{"formula": "monoclinic CrAsS4", "sg": "C2/m", "case": "initialized in the C2 phase", "xc": "rVV10", "magnetic moment [μB/atom]": 0.49}
{"formula": "hexagonal YPt2Si", "sg": "P6_3/mmc", "xc": "r²SCAN", "density of states within about 0.2 eV of the Fermi level [states/eV per atom]": 0.388}